DFT results

## diamond cubic Si (Fd-3m), C on Si's site next to N on Si's site, charge -1, C3v symmetry
PBEsol at r2SCAN's lattice results
mean distance from C to 3 Si neighbours (for the defect's C, 64-site cell, one k-point): 1.876 Å
mean distance from N to 3 Si neighbours (for the defect's N, 64-site cell, one k-point): 1.840 Å